Simulation summary

* spinel CdRh2O4: HSE06 calculated electronic band gap 2.8 eV
* orthorhombic Ba3Cu2Ga9 in Immm: r2SCAN atomic volume 22 Å³ per atom
* orthorhombic SnP2O6 in Pbca: r²SCAN+rVV10 tin electric field gradient (Vzz) -19.0 ×10²¹ V/m², (Vxx − Vyy)/Vzz at the Sn site 0.17
* BaTm2O4 in Pnma: r²SCAN shifted to the HSE06 gap (remark: 4f levels left out) direct absorption edge (α = 1 μm⁻¹) 5.47 eV, calculated excess of the optical onset over the energy gap 0.66 eV, direct absorption edge (α = 10 μm⁻¹) 6.67 eV, direct contribution to the absorption coefficient at 589 nm 0.00 per μm, ideal solar conversion efficiency of a 0.5 micron thick PV cell without phonon-assisted absorption 0.0 %
* monoclinic AgIrF5 in C2/c: r2SCAN mh* along c 2.0 m0, hole effective mass perpendicular to the bc plane 6.9 m0
* monoclinic Eu2YbTaO6 in C2/m: r2SCAN number of 4f electrons per ytterbium atom in filled states 13.3, mean energy of the filled ytterbium 4f states measured from the Fermi level -1.30 eV, number of 5d electrons per tantalum atom in filled states 2.3, mean energy of the filled tantalum 5d states measured from the Fermi level -6.51 eV, number of 2p electrons per oxygen atom in filled states 4.9, mean energy of the filled oxygen 2p states measured from the Fermi level -5.01 eV
* orthorhombic HfZr3Co2 in Fmm2: r2SCAN electronic density of states N(EF) with SO coupling 0.79 per eV per atom, cohesive energy per atom with spin-orbit coupling (SOC) 5.52 eV atom⁻¹
* monoclinic Ba3In2Ga2 in C2/m: r2SCAN mean atoms-in-molecules (AIM) basin volume for Ba 32.4 Å^3, mean atoms-in-molecules (AIM) basin volume for In 44.9 Å^3, mean atoms-in-molecules (AIM) basin volume for Ga 30.0 Å^3
* tetragonal Ca2PdPt3Sn4 in P-4m2: r2SCAN interband contribution to ε2 at 3 eV 5.3, interband contribution to ε2 at 5 eV 6.9
* orthorhombic Nb12ZnGa3 in Pmmm: r2SCAN number of 4d electrons per niobium atom in filled states 4.3, mean energy of the filled niobium 4d states measured from the Fermi level -1.92 eV, number of 3d electrons per zinc atom in filled states 9.9, mean energy of the filled zinc 3d states measured from the Fermi level -7.12 eV, number of 4s electrons per gallium atom in filled states 1.0, mean energy of the filled gallium 4s states measured from the Fermi level -7.11 eV
* triclinic Cu2V3W(PO4)6 in P1: r²SCAN+U density of states at the Fermi energy 0.29 per eV per atom
* orthorhombic CaSc2Ga6 in Immm: r2SCAN Ca 3d partial density of states at the Fermi level per eV per Ca atom 0.19, Sc 3d partial density of states at the Fermi level per eV per Sc atom 0.52, Ga 4s partial density of states at the Fermi level per eV per Ga atom 0.018, Ga 4p partial density of states at the Fermi level per eV per Ga atom 0.11
* tetragonal Rh2Pt9Ag in P4/mmm: r2SCAN absolute local spin moment on Rh including SOC 0.49 μB
* monoclinic Pb2CdO2Cl2 in C2/m: r²SCAN+rVV10 hole effective mass along the b axis 1.2 m0, mh at 15° to [001] 1.6 m0, effective mass of holes at 15° to the bc-plane normal 2.3 m0
* trigonal K2Fe(PO4)2 in P-3: HSE06 calculated direct gap Eg^dir 0.50 eV
* orthorhombic MgNb2S4 in Pnnm: r²SCAN shifted to the HSE06 gap RI (long-wavelength limit) 3.39, electronic dielectric constant 11.5, real refractive index (589 nm) 4.67, long-wavelength refractive-index anisotropy 0.817, birefringence (λ = 589 nm) 1.985, direct absorption edge (α = 1 μm⁻¹) 1.82 eV